DFT results

When α-Ga2O3 (R-3c) with Ce on 6.25% of the Ga sites (2.6×10²¹ cm⁻³) (periodic array of neutral dopants, at the undoped r2SCAN lattice, no spin-orbit coupling) is calculated with HSE06 on r2SCAN geometries (remark: not checked against measurements), the shift of the conduction band edge on doping (aligned at the host's cores) is 0.263 eV, the spectral weight kept by the conduction band edge is 87 %, the share of the conduction band edge on Ce is 1.1 % and the spin splitting of the conduction band edge (minority minus majority) is 0.001 eV.
When a chromium-on-cadmium substitution (CrCd) in zinc-blende CdTe (space group F-43m) (net spin 4 μB at charge 0 and 5 μB at charge -1) is calculated with HISS (remark: such values missed their lab check), the vertical emission energy if radiative (electron capture at charge 0) is 0.11 eV, the vertical photoionization energy (electron release from charge -1) is 0.46 eV, the vertical emission energy if radiative (hole capture at charge -1) is 1.39 eV and the vertical photoionization energy (hole release from charge 0) is 1.73 eV.
When manganese at the coincidence-lattice interface of rhodium (111) with the nitrogen-terminated (0001) face of WC-type TaN (one solute atom per 1.00 nm², matched at 16:13 surface cells, rotated by 13.9°, TaN strained by 1.5% and 1.5%) is calculated with r2SCAN (remark: not checked against measurements; an idealized interface, with no sites tried inside the TaN), the segregation energy from a substitutional site in bulk Rh (negative if bound) (most stable site) is -0.69 eV.
When a pair made of a lithium-on-gallium substitution and a scandium-on-gallium substitution (LiGa–ScGa) in wurtzite GaN (space group P63mc) (net spin 3 μB at charge +1 and 2 μB at charge 0) is calculated with HISS + one-dimensional multiphonon theory with HSE06 coupling (remark: the same atoms are lower as another defect; the spin is unsure; such values missed their lab check badly, and real capture can be far faster), the direct multiphonon capture cross-section at 300 K (hole capture at charge 0) is 2.2e-15 cm².
We ran r2SCAN on HSE06 geometries on a pair made of a chlorine-on-oxygen substitution and a germanium-on-zirconium substitution (ClO–GeZr) in monoclinic ZrO2 (charge 0, spin 1/2, on the O site with 3 Zr at a mean 2.09 Å, about C1 symmetry, nucleus: O with 1 Ge at 1.99 Å and 2 Zr at 2.09 Å, 1.99 Å from the atom with the most spin) (remark: this charge is never the stable one) and found that its quadrupole coupling eQVzz/h of ¹⁷O is -2.74 MHz and its net spin on the atom (in its Voronoi cell) is 0.051 electrons.
We ran RPBE//rev-vdW-DF2 on the surface reaction SiCl4(ad) → SiCl3(ad) + Cl(ad) on the Si termination of C54-TiSi2(111) in the presence of 13.2 preadsorbed F atoms per nm² (1.36 nm² cell) (remark: the layer has a lower arrangement that the search missed; the barrier may be too high, as the path starts above the reactants' lowest state; the surface itself rearranges; counts from the reactant's rearranged layer; the top may be too high, as its layer is in a higher form than the reactant's; the search may have missed a lower arrangement of the layer; may include a further rebuilding of the surface; the layer is metastable) and found that its energy of the transition state relative to the gas-phase reactant is 3.92 eV and its energy of the transition state less that on the clean surface, both relative to the gas is 2.79 eV.
We ran optB88-vdW//rev-vdW-DF2 on CO2* scission to CO* + O* on Si-terminated Mo3Si (110) precovered by 3.0 CO nm⁻² (1.35 nm² cell) (remark: the same calculation in rev-vdW-DF2 missed its lab check on clean surfaces' barriers) and found that its activation barrier from the adsorbed reactant is 0.43 eV, its reverse activation barrier from the separately adsorbed products is 1.59 eV and its energy of the transition state less that on the clean surface, both relative to the gas is 0.02 eV.
When an ordered monolayer of the sulfonic acid C8H18O3S (R-SO3H → RSO3* + ½ H2, R = octyl) on Rh(111) (clean surface) (4.02 molecules per nm², 1 per cell) is calculated with BEEF-vdW on rev-vdW-DF2 geometries (remark: not checked against measurements), the reaction energy per molecule (from the uncoated surface and the gas, negative if favourable) is -1.21 eV and the work function of the uncoated surface is 5.36 eV.